First-principles data

* (001) monoclinic Co5Pt surface [P2/m], 12.2 Å thick layer: MEAM (force field) surface energy γ 1.75 J/m2
* (010) orthorhombic GaAl2PAs2 surface [Imm2], 6.0 Å thick layer: revPBE+D3(BJ) surface energy γ 1.21 J/m2
* (11-20) rhombohedral MgSnSSe surface [R3m], 3.9 Å thick layer: DFT (PBE) (remark: doubtful: it includes the strain energy of another functional's geometry) surface energy γ 0.12 J/m2
* (0001) trigonal Re2Cr surface [P-3m1], 19.7 Å thick layer: DFT (PBE) (remark: doubtful) surface energy γ 2.24 J/m2
* (11-20) rhombohedral ordered Mg0.4Zn0.6S surface [R3m], 3.9 Å thick layer: PET-OMAD-S (machine-learned potential) surface energy γ 0.44 J/m2
* (001) monoclinic CuP2 surface [P21/c], 3.5 Å thick layer: PBE+D3(BJ) (remark: doubtful: it includes the strain energy of another functional's geometry) surface energy γ 1.19 J/m2
* (001) rocksalt LaS surface [Fm-3m], 5.8 Å thick layer: PET-MAD-S 1.6 (machine-learned potential) surface energy γ 0.66 J/m2
* (100) monoclinic In3Ga2AlP6 surface [C2], 6.0 Å thick layer: SevenNet-l3i5 (machine-learned potential) surface energy γ 0.66 J/m2
* (100) MnP-type NiGe surface, 10.8 Å thick layer: DFT (PBEsol) (remark: doubtful: it includes the strain energy of another functional's geometry) surface energy γ 2.07 J/m2
* AuIn [P4/mmm], (110) surface, 13.0 Å film: revPBE+D3(BJ) (remark: doubtful: it includes the strain energy of another functional's geometry) surface energy γ 0.97 J/m2
* wurtzite GaN [P63mc], (10-10) surface, 8.3 Å film: DFT (PBEsol) surface energy γ 1.75 J/m2
* (100) orthorhombic TiNbGe2 surface [Cmmm], 3.6 Å thick layer: PET-OMAD-S (machine-learned potential) surface energy γ 1.90 J/m2
* PbSnS2 [R-3m], (10-10) surface, 4.8 Å film: DFT (PBE) (remark: doubtful: it includes the strain energy of another functional's geometry) surface energy γ 0.30 J/m2
* (010) orthorhombic TaW2 surface [Fmmm], 4.6 Å thick layer: DFT (PBE) surface energy γ 2.94 J/m2
* (110) tetragonal CrNbO4 surface [I41md], 9.4 Å thick layer: MACE-MPA-0 (machine-learned potential) surface energy γ 1.08 J/m2
* CdHgZnTe3 [Imm2], (100) surface, 4.5 Å film: DFT (PBEsol) surface energy γ 0.22 J/m2
* trigonal Te [P3121], (0001) surface, 4.0 Å film: LAK (remark: doubtful: it includes the strain energy of another functional's geometry) surface energy γ 0.48 J/m2
* InGaN2 [P3m1], (11-20) surface, 10.1 Å film: PET-OMat-S+D3(BJ) (machine-learned potential) surface energy γ 1.54 J/m2
* (110) orthorhombic PtSn4 surface [Ccce], 11.2 Å thick layer: DFT (PBEsol) surface energy γ 0.76 J/m2
* (010) monoclinic ordered In0.4Ga0.2Al0.4P surface [Cm], 4.0 Å thick layer: PET-OMAD-S (machine-learned potential) surface energy γ 0.70 J/m2
* (11-20) hexagonal InBi surface [P63/mmc], 6.5 Å thick layer: DFT (PBE) surface energy γ 0.31 J/m2
* (010) orthorhombic V2O5 surface [Pmmn], 11.6 Å thick layer: DFT-LDA surface energy γ 0.87 J/m2
* β-ZrSi [Cmcm], (110) surface, 3.5 Å film: PET-OMAD-S (machine-learned potential) surface energy γ 2.40 J/m2
* delafossite PdCoO2 [R-3m], (11-20) surface, 8.4 Å film: PET-OMAD-S (machine-learned potential) surface energy γ 1.72 J/m2